- ZrBi₂SrO₆ (space group No. 146): r2SCAN ΔEf -2.39 eV atom⁻¹
- WYO₄ (space group No. 15): r2SCAN ΔEf -2.92 eV atom⁻¹